Task: estimate the r²SCAN result for Ti₂PdCo (#6).
Answer: N(E) within ~0.2 eV of EF 0.767 states/eV per atom and average Fermi velocity 2.596 10⁵ m/s

Task: estimate the GGA-PBEsol result for Ni₄TiMg (#216).
Answer: N(E) within ~0.2 eV of EF 0.714 states/eV per atom, G_Hill 83.79 GPa, VRH-averaged elastic modulus E 216.6 GPa, elastic modulus C11 256.0 GPa, elastic modulus C12 132.7 GPa and elastic modulus C44 102.9 GPa

Task: estimate the GGA-PBEsol result for AgPSe2 (R-3m).
Answer: N(E) within ~0.2 eV of EF 0.249 states/eV per atom and average Fermi velocity 5.847 10⁵ m/s

Task: estimate the LDA result for AlW₄Mo₅ (#123) (lattice parameters set to Ta₅W₄Al values).
Answer: N(E) within ~0.2 eV of EF 0.807 states/eV per atom

Q: What does optPBE-vdW give for AgIr₅ (#123) (lattice parameters set to Ir₅Cu values)?
A: The N(E) within ~0.2 eV of EF is 0.936 states/eV per atom, the G_Hill is 173.1 GPa, the VRH-averaged elastic modulus E is 446.4 GPa, the elastic modulus C11 is 605.6 GPa, the elastic modulus C12 is 195.4 GPa and the elastic modulus C13 is 269.2 GPa.

Q: What does AM05 give for NbMoRuCo (F-43m) (-2.4% uniaxial strain along [111])?
A: The N(E) within ~0.2 eV of EF is 1.482 states/eV per atom, the average Fermi velocity is 1.881 10⁵ m/s, the degree of spin polarisation around EF is -27.12 % and the maximum local spin moment is 0.412 Bohr magnetons.

Task: estimate the rVV10 result for MoSnSSe₃ (#6).
Answer: N(E) within ~0.2 eV of EF 0.379 states/eV per atom, G_Hill 20.17 GPa, VRH-averaged elastic modulus E 50.98 GPa and Poisson's ratio (Hill) 0.264

Q: What does HSE give for Mn2Fe5Pd (Imm2) (remark: not the ground state; doubtful: the run may have ended in a false, metastable or unconverged electronic or spin state)?
A: The N(E) within ~0.2 eV of EF is 0.503 states/eV per atom, the degree of spin polarisation around EF is -43.47 % and the maximum local spin moment is 3.134 Bohr magnetons.

Q: What does LDA (VWN) give for Ge₂Ga₂S₅ (#164)?
A: The N(E) within ~0.2 eV of EF is 0.121 states/eV per atom.

Task: estimate the r²SCAN result for MoTa₇ (#123) ((001)-plane biaxial strain: -1%).
Answer: N(E) within ~0.2 eV of EF 1.164 states/eV per atom and ⟨σ∥⟩ (tension positive) -2.912 GPa

Q: What does HSE12+SOC give for CrNb3C2N2 (P3m1)?
A: The N(E) within ~0.2 eV of EF is 0.191 states/eV per atom.

Task: estimate the r²SCAN-L result for V₂S₃ (#167).
Answer: N(E) within ~0.2 eV of EF 0.711 states/eV per atom